{"compound": "CH3Br adsorbed on the Mo(110) surface", "method": "rev-vdW-DF2", "remark": "this method missed its lab check", "adsorption energy (negative if bound) [eV]": -0.93, "formation energy (against CH4(g), HBr(g) and H2(g)) [eV]": -0.17}